Compound & Space group & Functional & Difference in %R between polarizations (λ = 800 nm) [points] \\
\hline
Ti$_{6}$Ge$_{2}$N$_{9}$ & R$\bar{3}$m, rhombohedral & r²SCAN & 2 \\